Formula, Case, Method, Remark, Result
Mo(110) whose terrace holds 3.6 F atoms per nm², "etch step *MoF4 + *F → MoF5(g) (the Mo is an adatom, and takes F from the terrace), 1.12 nm² supercell", transition-state theory on RPBE//r2SCAN+rVV10, not checked against measurements; a higher saddle may lie on the way; the products lie above the transition state, log10 of the rate constant for crossing the barrier (in s⁻¹) at 25 °C -0.3; log10 of the rate constant for crossing the barrier (in s⁻¹) at 250 °C 5.2; log10 of the rate constant for crossing the barrier (in s⁻¹) at 600 °C 8.1
"AlN(10-10), with one NH2 on each top Al and one H on each top N", "reaction N-H* + AlMe2(OiPr) → N-AlMe(OiPr)* + CH4 (first ligand exchange), 0.93 nm² cell", transition-state theory on rev-vdW-DF2//r2SCAN+rVV10, r2SCAN+rVV10 missed its lab check on barriers; a higher saddle may lie on the way; other bonds change too, "log10 of the surface reaction rate constant in s⁻¹, starting from the adsorbed state, at 100 °C -1.3; log10 of the surface reaction rate constant in s⁻¹, starting from the adsorbed state, at 200 °C 1.5; log10 of the surface reaction rate constant in s⁻¹, starting from the adsorbed state, at 300 °C 3.4; log10 of the surface reaction rate constant in s⁻¹, starting from the adsorbed state, at 400 °C 4.7"
clean Ge(001)-(2×1) apart from the reaction site, "reaction SiH3* → SiH2* + H* (decomposition of an adsorbed fragment; the group's H moves to a surface Ge atom that is bonded to its site, and its Si atom bonds to a surface Ge atom that is bonded to its site) at neighbouring atoms of two dimers in one row (Ge-SiH3 and Ge-H), 2.56 nm² supercell", transition-state theory on RPBE//r2SCAN+rVV10, "r2SCAN+rVV10 missed its lab check on barriers; a state with two lone dangling bonds may have a lower, spin-polarized form", log10 of the rate constant in s⁻¹ at 300 °C 5.7; log10 of the rate constant in s⁻¹ at 400 °C 6.7; log10 of the rate constant in s⁻¹ at 500 °C 7.4
"alpha-cristobalite SiO₂ (101) surface, single silanol coverage 4.9 /nm²", "reaction O-AlMe(OiPr)* → O-AlMe(OH)* + MeCH=CH2 (alkene elimination; following O-H* + AlMe2(OiPr) → O-AlMe(OiPr)* + CH4; the grafted Al is bonded to one O and one OH of the surface), 1.63 nm² supercell", transition-state theory on RPBE//r2SCAN+rVV10, not checked against measurements, log10 of the rate constant in s⁻¹ at 100 °C -11.4; log10 of the rate constant in s⁻¹ at 200 °C -6.2; log10 of the rate constant in s⁻¹ at 300 °C -2.9; log10 of the rate constant in s⁻¹ at 400 °C -0.5